First-principles data

* α-quartz SiO2, arsenic on the silicon site adjacent to nitrogen on the oxygen site, charge -1, spin 1/2, about C1 symmetry, nucleus: As with 1 N at 1.70 Å and 3 O at 1.80 to 1.95 Å, part of the defect and with the most spin: HSE06 (remark: this charge is never the stable one; the isotropic part lacks core polarization; in a test radical the isotropic part was over 25% off the all-electron value) isotropic hyperfine coupling to arsenic-75 3665 MHz, b(⁷⁵As) (anisotropic hf term, A∥ = a + 2b) 103 MHz
* the gas-phase ligand exchange Co(acac)2 + AlH3 → CoH(acac) + AlH2(acac), acac: acetylacetonate: ωB97X-D3(BJ) internuclear separation of the reacting Co–O bond in the first reactant 1.95 angstrom, first-reactant Mayer bond order for the Co–O bond that undergoes reaction 0.97, Hirshfeld atomic charge on cobalt in reactant 1 0.43 e, d(Al–H) of the reacting bond in the second reactant 1.59 angstrom, Mayer's bond order for the reacting aluminum-hydrogen bond in the second-listed reactant 0.95, Hirshfeld charge at the Al center of the second reactant 0.49 e
* gaseous CHF2CN, name: difluoroacetonitrile: ωB97X-D3(BJ) carbon–fluorine bond length 1.351 angstrom, carbon–hydrogen bond length 1.093 angstrom, distance between the C atoms 1.484 angstrom, carbon–nitrogen bond length 1.146 angstrom
* AlN, boron on the aluminum site adjacent to a missing aluminum atom, charge -2, spin 1/2, about C1 symmetry, nucleus: N with 1 B at 1.68 Å and 3 Al at 1.92 to 1.94 Å, 2.5 Å from the atom with the most spin: r2SCAN on HSE06 geometries (remark: in a test radical the isotropic part was over 25% off the all-electron value) isotropic ¹⁴N hfcc 18.2 MHz, ¹⁴N anisotropic hyperfine constant b (A∥ = a + 2b) 4.27 MHz
* non-crystalline GaF3, reaction Ga(hfac)* + 2 F* → Ga vacancy + GaF2(hfac)(g) at a top Ga atom (originally bonded to 5 F), 1.39 nm² slab cell: r2SCAN+rVV10 (remark: not checked against measurements; one site of one small amorphous model) etch product desorption energy 3.00 eV
* gas-phase ion-pair formation e⁻ + SnH2Me → SnHMe⁺ (rearranged) + H⁻ + e⁻: B2GP-PLYP-D3(BJ)//ωB97X-D3(BJ) (remark: not checked against measurements) thermochemical threshold at 0 K 8.49 eV
* initially bare Si0.5Ge0.5(100), with buckled dimers (p(2×2)), after adsorbing 16.3 F per nm², 1.23 nm² cell: r2SCAN+rVV10 (remark: a rebuilt layer, which a real surface needn't reach; from a provisional projection; one random arrangement of the alloy) ⟨ICOHP⟩ before modification (intact back bonds to Ge and Si, surface Si receiving 2 added F) -5.24 eV, mean ICOHP of the retained back-bonds between surface Si bound to 2 newly introduced F and its Ge and Si neighbours, following modification -5.79 eV
* a stack of amorphous ZrO2 on amorphous SiO2, interface 2: r²SCAN (remark: one small model of the interface; the same calculation in HSE06 missed its lab check) VBO, E_VBM(a-ZrO2) − E_VBM(a-SiO2) 0.37 eV, CB offset for electrons in a-ZrO2 at the a-SiO2 barrier, EC(a-SiO2) − EC(a-ZrO2) 2.00 eV
* breaking of the silicon–silicon bond in SiH2(SiH3)-SiH3 (a molecular model of silicon) by the F⁻ anion with the NH4⁺ cation in water, with 3 extra water molecules treated explicitly, 1 mol L⁻¹ preassembled etchant, via an associative pathway: ωB97M-V/SMD//B3LYP-D4 (remark: this method missed its lab check) maximum Gibbs energy rise from the reactants or any minimum to a later transition state at 25 °C 108.1 kJ mol⁻¹, log10 of the Eyring rate constant per bond (s⁻¹) at 25 °C and 1 M preassociated etchant -6.1
* Cl_O in amorphous In-Zn oxide (In:Zn = 1:1), oxygen position formerly bound to zinc (1.95 Å) and indium (2.05, 2.11 Å), electron chemical potential at the CBM, atomic references ½Cl2 and ½O2: HSE06 (relaxed in HSE06) (remark: a learned potential made the glass; not checked against measurements; one site in one model; includes a lasting rearrangement of the glass) formation energy in charge state +1 1.32 eV, formation energy in charge state -1 3.49 eV
* B20 RuSi, tellurium on the silicon site: r2SCAN with HSE06 band edges (remark: a further charge may be stable; this method missed its lab check) max. stable charge state q 2 e, lowest charge state that is stable 0.00 e
* gaseous RuO(N(CH3)2)F3: ωB97M-V//ωB97X-D3(BJ) S–T gap (E_triplet − E_singlet) 26.8 kJ mol⁻¹
* two-atom system of uncharged Cr and Lu in free space, state: lowest found, energy reference: free atoms: scalar-relativistic Hartree-Fock (remark: not checked against measurements) pair potential V(r) at r = 1.3 Å 36.66 eV, pair potential V(r) at r = 1.4 Å 24.84 eV, pair potential V(r) at r = 1.5 Å 17.34 eV, pair potential V(r) at r = 1.6 Å 12.38 eV, pair potential V(r) at r = 1.8 Å 6.524 eV, pair potential V(r) at r = 2 Å 3.649 eV
* the gas-phase dissociation AlEt⁺ → Al⁺ + C2H5: ωB97M-V//ωB97X-D3(BJ) (remark: not checked against measurements) dissociation energy D_0 1.05 eV
* the gas-phase dissociative electron attachment e⁻ + Fe(PF3)3 → Fe(PF3)2⁻ + PF3: ωB97M-V//ωB97X-D3(BJ) (remark: not checked against measurements) thermochemical threshold at 0 K 0.07 eV
* gas-phase reaction GeCl3(OtBu) → GeCl3(OH) + Me2C=CH2: PBE0-D3(BJ) (remark: not checked against measurements) enthalpy of activation, ΔH‡, at T = 298 K for one step 190.0 kJ mol⁻¹, Δ‡S (one step, 298 K, 1 bar) 18 J/(mol K)
* wurtzite BeO (P63mc), fluorine on the oxygen site, net charge +1 per defect, number density 1 x 10^20/cm^3, scattering by free charge carriers excluded: PBEsol (partly with r2SCAN force constants) + T-matrix and Boltzmann transport (remark: the same calculation in r2SCAN missed its lab check on dopants that give free carriers) mean inverse phonon lifetime at 3 THz from the defect mass difference alone 0.0059 ns⁻¹, mean inverse phonon lifetime at 4 THz from the defect mass difference alone 0.019 ns⁻¹, mean inverse phonon lifetime at 6 THz from the defect mass difference alone 0.11 ns⁻¹, mean inverse phonon lifetime at 8 THz from the defect mass difference alone 0.47 ns⁻¹, mean inverse phonon lifetime at 12 THz from the defect mass difference alone 3.1 ns⁻¹, mean inverse phonon lifetime at 16 THz from the defect mass difference alone 3.7 ns⁻¹
* interstitial O in amorphous In-Ga-Zn oxide (In:Ga:Zn = 1:4:1), at a site where it rests at charge 0 as a peroxide ion, with O bonded to Zn at 1.96 Å, Ga at 2.08 Å, and O bonded to Ga at 1.88 Å, Zn at 2.08 Å: HSE06 (remark: a learned potential made the glass; not checked against measurements, and a related check on crystals missed; a single hole may be bound too weakly; one site in one model) correlation energy U including structural relaxation -0.53 eV
* the gas-phase dissociative electron attachment e⁻ + SiH3(SiMe3) → SiH2(SiMe3)⁻ + H: PBE0-D3(BJ)//ωB97X-D3(BJ) (remark: not checked against measurements) thermochemical threshold at 0 K 2.10 eV
* aqueous equilibrium [PbF3]⁻ + F⁻ ⇌ [PbF4]²⁻: PBE0-D3(BJ)/SMD//B3LYP-D4 with no outer waters (remark: the same calculation in ωB97M-V/SMD missed its lab check; the method's mean absolute error on like measurements is 8.8 log units) log stability constant (log₁₀ K) at 25 °C 0.5
* AlN (wurtzite), Zn content 12.5% and W content 4.17% of cation sites, cell and ions relaxed to zero stress, one Al40Zn6W2N48 SQS cell, single ferroelectric domain: PBEsol (remark: the same calculation in r2SCAN+rVV10 missed its lab check) piezoelectric modulus d33 7.8 pm/V, piezoelectric modulus d31 -3.1 pm/V, piezoelectric modulus d15 -3.3 pm/V, film piezoelectric modulus d33,f under substrate clamping, along c 5.56 pm/V
* Si dangling bond back-bonded to two N and one O near the Si4O5N2/Si(001) interface, 4.1 Å into the amorphous Si4O5N2 from interface 1, total charge 0, reaction: Si-H + HF → Si-F + H2: HSE06 (remark: one path at one site in one model; an end point may not be fully relaxed; more than one step, with one saddle converged; the path dips below its end; the products have a lower arrangement; not checked against measurements) reverse energy barrier 1.85 eV
* gas-phase reaction Te(OMe)2 + H2O → Te(OH)(OMe) + MeOH: CCSD(T)//PBE0-D3(BJ) (remark: not checked against measurements) enthalpy change of the reaction at 298 K 11.8 kJ mol⁻¹
* gas-phase reaction GaBr3(NH3) → GaBr3 + NH3: PBE0-D3(BJ) (remark: this method missed its lab check) BDE_298 119.3 kJ mol⁻¹, reaction entropy at 298 K and 1 bar 134 J/(mol K)
* non-crystalline Si2N2O, one H2O molecule, at the migration bottleneck of one glass model, inside a ring with 7 Si, 5 N and 2 O members, centred 1.79 Å from the nearest atom before gas insertion, tightest contact 1.42 Å from guest H to host O: PBE0-D3(BJ) on r2SCAN+rVV10 geometries (remark: not checked against measurements; a learned potential made the glass; for the intact gas, which may also react with the glass) permeation barrier (highest point on the lowest-barrier path through the glass, relative to the free gas) 2.65 eV, diffusion activation energy ED (maximum along the most favourable pathway through the glass, measured from the most stable site) 3.23 eV
* Cu (Fm-3m), substitutional Ti-P pair (both on Cu sites), supercell of 108 sites, pair distance 3.57 Å, ideal sites 3.57 Å apart, 4 shared host neighbours: PBEsol on rescaled r2SCAN geometries (remark: the same calculation in r2SCAN missed its lab check on indium's pairs in Cu and Ag) binding energy (positive for attraction) -0.087 eV
* process e⁻ + SiCl3(NH3) → SiCl2(NH3)⁻ + Cl (DEA, gas phase, product anion as loosely associated fragments): PBE0-D3(BJ)//ωB97X-D3(BJ) (remark: not checked against measurements) thermochemical threshold at 0 K 1.78 eV
* formation of Ir(CH2CHCH2)(SiH3)2(CO)3 from Ir(CH2CHCH2)(CO)3 and Si2H6 by gas-phase oxidative addition: ωB97X-D3(BJ) Hirshfeld atomic charge on iridium in reactant 1 0.07 e, length of the reacting Si–Si bond in the second reactant 2.33 angstrom, Si–Si Mayer BO (reacting bond of reactant 2) 0.95, Hirshfeld charge of the reacting Si atom in the second reactant 0.2 e
* the gas-phase dissociative electron attachment e⁻ + SiF(NMe2)3 → SiF(NMe2)2⁻ + NMe2: PBE0-D3(BJ)//ωB97X-D3(BJ) (remark: not checked against measurements) thermochemical threshold at 0 K 2.93 eV
* gaseous ZnMe(OEt), name: ethoxo(methyl)zinc: ωB97X-D3(BJ) zero-point energy 2.878 eV
* InGaZnO4 (amorphous, quench rate = 270 K/ps), O atom (of a hydroxyl; neighbours In at 2.14 Å (which has 6 O), In at 2.45 Å (6 O); H at 0.970 Å; 0.97 Å from the defect) at interstitial H (charge -1; as a hydroxyl; nearest metals Zn at 2.5 Å, In at 2.7 Å, Ga at 2.9 Å, In at 3.0 Å and In at 3.0 Å): HSE06 ΔSCF on r2SCAN geometries (remark: a learned potential made the glass; it may ionize in a larger cell; metals trap two of the electrons, and in HSE06 such forms are almost never as stable as charge +1; without the cell's charged background, about 0.2 eV higher per unit of positive charge) O 1s chemical shift in binding energy, referenced to the average of all O sites in the defect-free film 0.44 eV
* polar orthorhombic (Pca21) Hf0.5Zr0.5O2 with La on 6.25% of the cation sites and compensating vacancies on 1.56% of the O sites, (001) film at +1% biaxial strain, one quasi-random Hf15Zr15La2O63 cell: LDA (remark: not checked against measurements) lattice constant a 5.277 angstrom, lattice constant b 5.072 angstrom, c-axis lattice constant 5.024 angstrom